First-principles data

Crystal, Symmetry, Case, Functional, Strain along the (0001) plane normal [%]
InAl2NAs2, P3m1, biaxially strained by -1.5% in the (0001) plane, DFT-r2SCAN, 0.759